Calculated properties

Ir2AuZn3 [C2/m]
functional: DFT-LDA
density of states within about 0.4 eV of the Fermi level: 0.237 states/eV per atom

Sc2TeSe [P-6m2], neutral Sc vacancy, 36-atom cell
functional: r2SCAN meta-GGA
mean outward shift of the defect site's first shell of neighbours: -0.012 Å
largest shift of a host atom: 0.151 Å

Na2CdBr3Cl [Amm2]
functional: GGA-PBEsol
bulk modulus: 16 GPa

ilmenite-type zinc metagermanate, substitutional Si on the Zn site, 1/8 substitution
functional: HSE06 hybrid DFT
lattice constant a: 4.950 Å
lattice constant c: 14.38 Å
mean distance from the doped site to its 3 nearest neighbours: 1.806 Å
change in volume per atom: 2.904 %